DFT results

1. Mg2RhPt2 in I4/mmm, (105) surface: GGA-PBEsol work function Φ 4.57 eV
2. NiTe3 in #58, (102) surface plane, NSP calculation: r2SCAN+rVV10 work function Φ 4.88 eV
3. PtGeAs in #198, (110) surface plane: r²SCAN work function Φ 4.86 eV
4. La2Ru in #139, (105) surface plane: r2SCAN+rVV10 work function Φ 2.52 eV
5. YPdIn2 in #63, (130) surface plane: r²SCAN work function Φ 3.79 eV
6. NaCu4Cd7 in #127, (201) surface plane: GGA-PBEsol work function Φ 3.74 eV
7. ScHfN2 in #166, (10-14) surface plane: r²SCAN work function Φ 1.92 eV
8. NbPt in #47, (016) surface plane: r²SCAN work function Φ 4.76 eV